Calculated properties

| Compound | Space group | Case | Theory | Remark | E_sol(Li) vs. bulk Li [eV] |
|---|---|---|---|---|---|
| hexagonal N6Ta5 | P6_3/mcm, #193 | point defect Li_i | RPBE on r2SCAN geometries | not checked against measurements | -0.77 |